DFT results

Calculations on hcp Ru (11$\bar{2}$4)[1$\bar{1}$00] symmetric tilt grain boundary containing O (substituting for Ru 1.3 Å from the boundary plane, one solute atom per 0.65 nm²) with DFT (r2SCAN) (remark: this method missed its lab check; the solute relaxes over 1 Å off that site) yield a segregation energy from an interstitial site in bulk Ru (negative if bound) of -0.27 eV.